Calculations on cubic GeSb in F4̄3m, cubic with MACE-MPA-0 (machine-learned potential) yield a V/N of 33.6 Å^3/atom.